Calculated properties

Calculations on Sc6MnAs2 [No. 189] with PET-OMat-S (machine-learned potential) yield a bulk modulus B0 of 71 GPa. Calculations on Ir8Pt [No. 139] with r²SCAN yield a bulk modulus B0 of 364 GPa. Calculations on La4Tl3 [No. 148] with PET-MAD-S 1.6 (machine-learned potential) yield a bulk modulus B0 of 46 GPa. With GGA-PBEsol, we obtain for Nb4Ni3 [No. 191] a bulk modulus B0 of 213 GPa. With r²SCAN, we obtain for BaSrCdLaTe4 [P2/m] a bulk modulus B0 of 34 GPa. Calculations on SnPb2Se3 [No. 164] with GGA-PBEsol yield a bulk modulus B0 of 54 GPa. With GFN1-xTB (tight binding), we obtain for Pb3CdSeTe3 [No. 8] a bulk modulus B0 of 72 GPa. Calculations on half-Heusler MgPtSn with GGA-PBEsol yield a bulk modulus B0 of 101 GPa.